Computed values

GaBiCaB₂O₇ [Cmm2] by DFT (r2SCAN) -> frequency of the strongest IR mode 1093 cm-1, integrated intensity of the strongest infrared absorption band 1419 km/mol, total infrared absorption intensity 11487 km/mol, maximum polar-mode LO frequency ωLO 1213 cm-1
Hf₂AgTeO₈ [Cmmm] by r2SCAN and HSE06 -> frequency of the strongest IR mode 509 cm-1, integrated intensity of the strongest infrared absorption band 2774 km/mol, total infrared absorption intensity 12709 km/mol, maximum polar-mode LO frequency ωLO 810 cm-1
MgP₃O₉ [Cc] by r2SCAN and HSE06 -> frequency of the strongest IR mode 943 cm-1, integrated intensity of the strongest infrared absorption band 4413 km/mol, total infrared absorption intensity 14731 km/mol, maximum polar-mode LO frequency ωLO 1333 cm-1
LiNa₃P₂O₇ [C222₁] by DFT (r2SCAN) -> frequency of the strongest IR mode 1105 cm-1, integrated intensity of the strongest infrared absorption band 988 km/mol, total infrared absorption intensity 6130 km/mol, maximum polar-mode LO frequency ωLO 1199 cm-1
Mg₅CaSe₆ [C2/m] by DFT (r2SCAN) -> frequency of the strongest IR mode 163 cm-1, integrated intensity of the strongest infrared absorption band 952 km/mol, total infrared absorption intensity 5247 km/mol, maximum polar-mode LO frequency ωLO 323 cm-1
PdCaBa₃O₆ [R3̄c] by DFT (r2SCAN) -> frequency of the strongest IR mode 451 cm-1, integrated intensity of the strongest infrared absorption band 1429 km/mol, total infrared absorption intensity 6921 km/mol, maximum polar-mode LO frequency ωLO 563 cm-1
CaAl12O19 [P63mc] by DFT (r2SCAN) -> frequency of the strongest IR mode 629 cm-1, integrated intensity of the strongest infrared absorption band 3353 km/mol, total infrared absorption intensity 25101 km/mol, maximum polar-mode LO frequency ωLO 923 cm-1
RuTbSr₂O₆ [P2₁/c] by r2SCAN and HSE06 -> frequency of the strongest IR mode 515 cm-1, integrated intensity of the strongest infrared absorption band 2136 km/mol, total infrared absorption intensity 12530 km/mol, maximum polar-mode LO frequency ωLO 727 cm-1